First-principles data

When Mo₃CoB₃ in No. 63 (r2SCAN structure, axes a < b < c) is calculated with HSE06 + Boltzmann transport with a constant mean free path (remark: the same calculation in r2SCAN missed its lab check), the n_H(295 K) from the magnitude of the mean Hall coefficient is 2.77 ×10²² cm⁻³ and the Hall mobility at 295 K divided by the mean free path in nm is 1.31 cm²/(V s).
When an ordered monolayer of the alcohol C18H38O (R-OH → RO* + H*, R = octadecyl, H* on a surface anion) on unmodified WO₃(001) in the monoclinic phase (3.69 molecules per nm², 2 per cell) is calculated with rev-vdW-DF2 (remark: this kind of calculation missed its lab check; such changes were mostly too negative; protons moved, so the layer isn't quite the equation's product), the work function shift ΔΦ on coating (vacuum-level step, excluding band bending) is -1.80 eV.
We ran hybrid DFT (HSE06) on substitutional nitrogen on the oxygen site next to substitutional silicon on the hafnium site in monoclinic hafnium oxide in No. 14 (in its lowest form at each charge) (remark: the supercell may bias an open shell's anisotropy; not checked against measurements) and found that its strain derivative of the defect formation energy, dE_f/dε, for biaxial tension in the (001) plane, q = +2, E_F at the VBM is 49 meV/% and its strain derivative of the defect formation energy under uniaxial tension along [100], charge state +2, Fermi level at the VBM is 64 meV/%.
When gaseous Zr(OMe)4(OH2)⁺ (doublet, cation of: aquatetramethoxozirconium) is calculated with ωB97X-D3(BJ), the E_ZPE is 5.133 eV.